alpha-NaFeO2-type HfSrN₂ [No. 166], compare: structure; LDA against the same structure; total energy in the local density approximation minus that of the lower structure in the attempt's report: -32 meV atom⁻¹
HfO2 [P-62m], compare: structure; LDA against the same structure; total energy in the local density approximation minus that of the lower structure in the attempt's report: 94 meV atom⁻¹
TlLiO₂ [No. 141], compare: structure; LDA against the same structure; total energy in the local density approximation minus that of the lower structure in the attempt's report: 6 meV atom⁻¹
Cu₂CaS₂ [No. 141], compare: structure; LDA against the same structure; total energy in the local density approximation minus that of the lower structure in the attempt's report: 123 meV atom⁻¹
KCdAs [P63/mmc], compare: structure; LDA against the same structure; total energy in the local density approximation minus that of the lower structure in the attempt's report: 38 meV atom⁻¹
HfLi₂O₃ [No. 15], compare: structure; LDA against the same structure; total energy in the local density approximation minus that of the lower structure in the attempt's report: -7 meV atom⁻¹
Be₂CaN₂ [No. 164], compare: structure; LDA against the same structure; total energy in the local density approximation minus that of the lower structure in the attempt's report: 36 meV atom⁻¹